Computed values

outward diffusion of O at the W(110) surface, the most weakly bound atom of an adsorbed layer of 10.5 O atoms/nm² (6 per cell), with the others left on the surface, from its most stable site up to 2.15 Å deep to that on the surface by r²SCAN+rVV10 on rescaled rev-vdW-DF2 geometries (remark: not checked against measurements; the saddle leads to a state with another adatom moved; not the effective barrier, as the route passes a lower minimum that would trap the atom) → E_TS − E_IS without zero-point energy 0.02 eV
outward S transport at the MnP-type RhSi(011) surface terminated by Si, lattice parameters ordered b < a < c, 1.3 atoms nm⁻² S, S moving from its lowest-energy site at 0–2.15 Å depth up to its lowest-energy site on the surface by rev-vdW-DF2 (remark: not checked against measurements; metastable, as a structure with a displaced host atom lies over 1 eV lower; the saddle leads to a state with a displaced host atom; not the effective barrier, as the route passes a lower minimum that would trap the atom) → E_TS − E_IS without zero-point energy 0.18 eV
P migration toward the Si-terminated (110) face of Mo3Si from below, 1.5 P atoms/nm², from the most stable subsurface site within 2.15 Å of the surface to the most stable surface site by BEEF-vdW on rescaled rev-vdW-DF2 geometries (remark: not checked against measurements; a host atom moved far off its site; metastable, as a structure with a displaced host atom lies lower; the saddle leads to a state with a displaced host atom; not the effective barrier, as the route passes a lower minimum that would trap the atom) → E_TS − E_IS without zero-point energy 0.15 eV
O migration toward the interior of CoAl at its Al/Co-terminated (110) facet, initial state: most stable subsurface site down to 2.15 Å, final state: most stable site 2.15–4.3 Å deep, moving atom: the most weakly adsorbed of 3 O per cell (4.4 nm⁻²), others remain adsorbed by RPBE on rescaled rev-vdW-DF2 geometries (remark: not checked against measurements; not the effective barrier, as the route passes a lower minimum that would trap the atom) → E_TS − E_IS without zero-point energy 1.36 eV
migration of the F atom deeper into Mo at its (100) surface, initial state: most stable subsurface site down to 2.15 Å, final state: most stable site 2.15–4.3 Å deep, moving atom: the most weakly adsorbed of 8 F per cell (10.1 nm⁻²), others remain adsorbed by r²SCAN+rVV10 on rescaled rev-vdW-DF2 geometries (remark: not checked against measurements; not the effective barrier, as the route passes a lower minimum that would trap the atom) → E_TS − E_IS without zero-point energy 1.27 eV
inward diffusion of O at the stepped Rh(211) surface, the most weakly bound atom of an adsorbed layer of 9.9 O atoms/nm² (7 per cell), with the others left on the surface, from its most stable site up to 2.15 Å deep to that 2.15 to 4.3 Å deep by r²SCAN+rVV10 on rescaled rev-vdW-DF2 geometries (remark: not checked against measurements; the slab may have a lower magnetic state; metastable, as a structure with another adatom moved lies lower; a whole plane shifted sideways, so it may depend on the slab's size; a lower route may have been missed; not the effective barrier, as the route passes a lower minimum that would trap the atom) → E_TS − E_IS without zero-point energy 2.09 eV
out-diffusion of F toward the Mo/Si-terminated t-MoSi2(110) surface, the most weakly bound atom of an adsorbed layer of 9.3 F atoms/nm² (5 per cell), with the others left on the surface, from its most stable site 2.15 to 4.3 Å deep to that on the surface by RPBE on rescaled rev-vdW-DF2 geometries (remark: not checked against measurements; metastable, as a structure with a displaced host atom lies lower; a lower route may have been missed; the saddle leads to a state with another adatom moved; not the effective barrier, as the route passes a lower minimum that would trap the atom) → E_TS − E_IS without zero-point energy -0.02 eV
N migration toward the Al-terminated (100) face of NiAl from below, 7 N adatoms per cell (10.6 per nm²), the least tightly bound one going from its lowest-energy absorbed state 2.15–4.3 Å deep to the lowest-energy one up to 2.15 Å deep, the rest staying on the surface by BEEF-vdW on rescaled rev-vdW-DF2 geometries (remark: not checked against measurements; not the effective barrier, as the route passes a lower minimum that would trap the atom) → E_TS − E_IS without zero-point energy 2.78 eV
outward diffusion of P at the Si-terminated C49-TiSi2(021) surface, axes a < c < b, 1.2 P atoms/nm², from its most stable site 2.37 to 4.73 Å deep to that up to 2.37 Å deep by rev-vdW-DF2 (remark: not checked against measurements; the real surface would probably be partly covered by its own adatoms; metastable, as a structure with a displaced host atom lies over 1 eV lower; a lower minimum on the inner side makes the barrier from there higher; the saddle leads to a state with a displaced host atom; not the effective barrier, as the route passes a lower minimum that would trap the atom) → E_TS − E_IS without zero-point energy 0.04 eV
F diffusion from a deeper to a shallower site at Ni/Si-terminated NiSi(111), lattice parameters ordered b < a < c, 1.3 atoms nm⁻² F, F moving from its lowest-energy site at 0–2.15 Å depth up to its lowest-energy site on the surface by BEEF-vdW on rescaled rev-vdW-DF2 geometries (remark: not checked against measurements; a host atom moved far off its site; metastable, as a structure with a displaced host atom lies lower; a whole plane shifted sideways, so it may depend on the slab's size; a lower minimum on the inner side makes the barrier from there higher; the saddle leads to a state with a displaced host atom; not the effective barrier, as the route passes a lower minimum that would trap the atom) → E_TS − E_IS without zero-point energy -0.01 eV
outward diffusion of S at the Si-terminated NiSi2(111) surface, 2.0 S atoms/nm², from its most stable site 2.58 to 5.16 Å deep to that up to 2.58 Å deep by r²SCAN+rVV10 on rescaled rev-vdW-DF2 geometries (remark: not checked against measurements; a whole plane shifted sideways, so it may depend on the slab's size; not the effective barrier, as the route passes a lower minimum that would trap the atom) → E_TS − E_IS without zero-point energy 0.56 eV
inward transport of atomic fluorine at the RuAl (100) facet terminated by aluminum, initial state: most stable subsurface site down to 2.15 Å, final state: most stable site 2.15–4.3 Å deep, moving atom: the most weakly adsorbed of 4 F per cell (5.6 nm⁻²), others remain adsorbed by rev-vdW-DF2 (remark: not checked against measurements; the shallow and deep sites lie at nearly one depth; metastable, as a structure with another adatom moved lies lower; the saddle leads to a state with another adatom moved; not the effective barrier, as the route passes a lower minimum that would trap the atom) → E_TS − E_IS without zero-point energy 0.01 eV
migration of the O atom deeper into Ru at its (10-10) surface, initial state: most stable subsurface site down to 2.15 Å, final state: most stable site 2.15–4.3 Å deep, moving atom: the most weakly adsorbed of 3 O per cell (4.3 nm⁻²), others remain adsorbed by RPBE on rescaled rev-vdW-DF2 geometries (remark: not checked against measurements; not the effective barrier, as the route passes a lower minimum that would trap the atom) → E_TS − E_IS without zero-point energy 1.85 eV
outward diffusion of F at the N-terminated ε-TaN(10-11) surface, least strongly bound atom of the F adlayer (4.8 nm⁻², 4 per cell), from its lowest-energy site within 2.15 Å below the surface to its lowest-energy adsorption site, other adatoms remaining on the surface by r²SCAN+rVV10 on rescaled rev-vdW-DF2 geometries (remark: not checked against measurements; metastable, as a structure with a displaced host atom lies lower; the saddle leads to a state with a displaced host atom; not the effective barrier, as the route passes a lower minimum that would trap the atom) → E_TS − E_IS without zero-point energy 0.96 eV
inward diffusion of P at the stepped Ir(211) surface, 1.4 P atoms/nm², from its most stable site up to 2.15 Å deep to that 2.15 to 4.3 Å deep by RPBE on rescaled rev-vdW-DF2 geometries (remark: not checked against measurements; a host atom moved far off its site; metastable, as a structure with a displaced host atom lies lower; the saddle leads to a state with a displaced host atom; not the effective barrier, as the route passes a lower minimum that would trap the atom) → E_TS − E_IS without zero-point energy 2.79 eV
outward diffusion of O at the Al-terminated Al3Ta(110) surface, 1.4 O atoms/nm², from its most stable site 2.15 to 5 Å deep to that up to 2.15 Å deep by r²SCAN+rVV10 on rescaled rev-vdW-DF2 geometries (remark: not checked against measurements; not the effective barrier, as the route passes a lower minimum that would trap the atom) → E_TS − E_IS without zero-point energy 0.58 eV